Computed values

compound; method; interfacial work of separation [J/m2]; shortest interatomic distance across the interface [Å]; interface dipole [eV]
LaCuOS (102) (P4/nmm)/AlP (100) (F-43m) interface; r2SCAN+rVV10; 1.35; 1.76; -1.45